AlFeLa2O6 [R-3] / PBE (remark: not the ground state) / formation energy -2.8 eV/atom